* Ir3Co in Imm2, spins up-up-down: DFT-r2SCAN magnetic moment 0.3 μB per atom
* Zr2MnS4 in Fd-3m, ferromagnetic configuration: HSEsol magnetic moment 0.7 μB per atom
* Fe2Co in P-3m1: TM magnetic moment 2.3 μB per atom
* Ti3Co4 in I4/mmm: GAM magnetic moment 0.8 μB per atom
* Co2NiSn in P4/mmm, lattice parameters set to Pd2NiSn values: DFT-r2SCAN magnetic moment 0.9 μB per atom
* VSn2PtS8 in P2/m: vdW-DF2 magnetic moment 0.1 μB per atom
* Fe4Ir3Ni in I4/mmm: vdW-DF-cx (remark: not the ground state) magnetic moment 1.1 μB per atom
* TaCrIrNi in Pmmm: vdW-DF-C09 magnetic moment 0.0 μB per atom
* Co2GaGe in Fm-3m, uniaxial strain ∥ [111]: +1.5%: DFT (LDA) magnetic moment 0.2 μB per atom
* La4Fe4AlGa in C2: DFT-PBEsol magnetic moment 0.3 μB per atom
* Ru4CoAu4 in I4/mmm, -2.4% biaxial strain in the (100) plane: optB88-vdW magnetic moment 0.3 μB per atom
* MgCoO2 in Pmmm: DFT-HSE06 magnetic moment 0.0 μB per atom